DFT results

O/NiAl(110) with 8.7 O atoms nm⁻² adsorbed on the originally clean surface, 0.92 nm² surface cell by rev-vdW-DF2//r2SCAN+rVV10 (remark: a rebuilt layer, which a real surface needn't reach; r2SCAN+rVV10 missed its lab check on level shifts) -> change in work function from the unmodified surface 0.71 eV